Computed values

At the DFT-r2SCAN level, Zr6OsPb2 (space group Cmcm) shows a largest atomic moment of 0.27 μB, a magnetisation of 0.00 T, a size of the spin polarisation at Fermi level of 0.0 % and a lead of parallel spins over the best other order of -6 meV per magnetic atom.
At the r2SCAN+rVV10 level, Cu4Te4I (space group Immm) shows a magnetic moment of 0.0 μB per atom.
At the DFT-r2SCAN level, La9Zn (space group P4/mmm) shows a size of the spin polarisation at Fermi level of 0.0 %.
At the DFT-r2SCAN level, Li3Pd2Pt (space group P-62m) shows a phonon-limited resistivity at 300 K along the best direction of 3.08 μΩ cm.
At the r2SCAN+rVV10 level, NaBaV3O9 (space group P-6c2) shows a volume of 17 Å³ per atom.
According to DFT-r2SCAN, Cs8Hf4AsF21 (space group Pm) has a magnetic moment of 0.0 μB per atom.
At the r2SCAN with independent particles and HSE06's gap, where absorption reaches 1 per μm level, NaGa5Ti2O12 (space group Pbam) shows a photon energy at which absorption reaches 1 per μm of 4.67 eV.
At the DFT-HSE06 level, Ba2AcN2Cl (space group P-3m1) shows a theoretical band gap of 1.4 eV.
At the r2SCAN+rVV10 level, RbCuSe (space group Cmcm) shows a formation energy of -0.7 eV per atom.
At the r2SCAN+U level, titanium(III) oxyfluoride (TiOF) (space group P4/mmm) shows a density of 4.09 g/cm³, an energy above competing phases of 50 meV/atom and a states at Fermi level of 0.07 per eV per atom. As measured, TiOF (rutile, P42/mnm) has a density of 4.22 g/cm³ (X-ray density, X-ray cell).
At the r2SCAN, of the electrons alone, at long wavelengths level, Tl2CdSe2 (space group Ibam) shows a birefringence of 0.135 and a refractive index of 3.059.
At the DFT-PBE level, SrCuSi (space group P6_3/mmc) shows a volume of 23 Å³ per atom.
At the DFT-r2SCAN level, ordered SrGa0.5Al0.5Si (space group Pmm2) shows a density of 3.72 g/cm³, an energy above competing phases of 1 meV/atom, a cohesive energy of 3.73 eV/atom and a states at Fermi level of 0.36 per eV per atom.
At the r2SCAN+rVV10 level, KSb2 (space group C2/m) shows a magnetic moment of 0.0 μB per atom.
According to DFT-r2SCAN, Ni3Be2Si4 (space group P-3m1) has a magnetic moment of 0.0 μB per atom.
At the r2SCAN+rVV10 level, magnesium phosphide (Mg3P2) (space group P-3m1) shows a formation energy of -0.8 eV per atom. In experiments on Mg3P2 (Ia-3), the formation enthalpy is -464 kJ/mol (298 K).